DFT results

| Formula | Case | Method | Remark | Result |
|---|---|---|---|---|
| H-terminated Si(111) (apart from the reaction site) | gain peak (mostly the Si-H stretch of SiH bonded to two Cl and Si) in the infrared difference spectrum (after less before, reacting groups only, field normal to the surface, 20 cm-1 line width) of the step SiH2Cl2(g) → SiHCl2* + H* (at two neighbouring top atoms (bare Si and bare Si)), 1.2 nm² cell | r2SCAN+rVV10 | not checked against measurements; this method's intensities are noisy on Si and Ge, and weak ones by twofold or more; the product may have lower forms | infrared intensity gained (per cell, as that of one line of the same height) 3.2 km/mol |
| reduction [SbF(OH)5]⁻ + 2 H⁺ + 2 e⁻ → [SbF(OH)3]⁻ + 2 H2O in aqueous solution | - | LC-ωPBE-D3(BJ)/SMD//B3LYP-D4 with no outer waters | the same calculation in ωB97M-V/SMD missed its lab check; the method's mean absolute error on like measurements is 0.44 V | standard reduction potential vs SHE 0.39 V |